Simulation summary

Crystal	Space group	Case	Theory	net spin within the atom's Voronoi cell [electrons]
c-Si	-	complex formed by substitutional In and substitutional In, charge -1, spin 1/2, about D3d symmetry, nucleus: Si with 3 Si at 2.33 to 2.34 Å and 1 In at 2.51 Å, 2.51 Å from the atom with the most spin, mean of 6 alike	PBEsol on HSE06 geometries	0.030
monoclinic HfO2	P21/c	interstitial Ti atom, charge +3, spin 1/2, about C1 symmetry, nucleus: Hf with 7 O at 2.02 to 2.27 Å and 1 Ti at 2.69 Å, 2.69 Å from the atom with the most spin	r2SCAN on HSE06 geometries	0.045